DFT-r2SCAN gives MgIn9Bi2 (P4/mmm, no. 123) an average volume of magnesium atoms by Bader partitioning of 9.1 Å3, an average volume of indium atoms by Bader partitioning of 27.8 Å3 and an average volume of bismuth atoms by Bader partitioning of 32.9 Å3.

DFT-r2SCAN predicts that HfPd4Zn3 (Pmma, no. 51) has an average volume of hafnium atoms by Bader partitioning of 12.6 Å3, an average volume of palladium atoms by Bader partitioning of 17.8 Å3 and an average volume of zinc atoms by Bader partitioning of 12.1 Å3.

DFT-r2SCAN predicts that LaYPd4Sn2 (R-3m, no. 166) has an average volume of lanthanum atoms by Bader partitioning of 21.7 Å3, an average volume of yttrium atoms by Bader partitioning of 14.5 Å3, an average volume of palladium atoms by Bader partitioning of 21.8 Å3 and an average volume of tin atoms by Bader partitioning of 22.3 Å3.

DFT-r2SCAN predicts that K4CaU3O12 (Im-3m, no. 229) has an average volume of potassium atoms by Bader partitioning of 18.7 Å3, an average volume of calcium atoms by Bader partitioning of 12.0 Å3, an average volume of uranium atoms by Bader partitioning of 14.1 Å3 and an average volume of oxygen atoms by Bader partitioning of 15.7 Å3.

r2SCAN+rVV10 gives ThReBr (P-3m1, no. 164) an average volume of thorium atoms by Bader partitioning of 23.2 Å3, an average volume of rhenium atoms by Bader partitioning of 23.6 Å3 and an average volume of bromine atoms by Bader partitioning of 37.7 Å3.

DFT-r2SCAN gives MnCoZn (I4mm) an average volume of manganese atoms by Bader partitioning of 11.7 Å3, an average volume of cobalt atoms by Bader partitioning of 12.9 Å3 and an average volume of zinc atoms by Bader partitioning of 13.0 Å3.

DFT-r2SCAN predicts that Mg2Mn3CrS8 (C2/m, no. 12) has an average volume of magnesium atoms by Bader partitioning of 6.4 Å3, an average volume of manganese atoms by Bader partitioning of 10.1 Å3, an average volume of chromium atoms by Bader partitioning of 9.8 Å3 and an average volume of sulfur atoms by Bader partitioning of 26.9 Å3.

DFT-r2SCAN gives Co2NiIrAl4 (R-3m, no. 166) an average volume of cobalt atoms by Bader partitioning of 16.0 Å3, an average volume of nickel atoms by Bader partitioning of 18.3 Å3, an average volume of iridium atoms by Bader partitioning of 27.1 Å3 and an average volume of aluminum atoms by Bader partitioning of 5.1 Å3.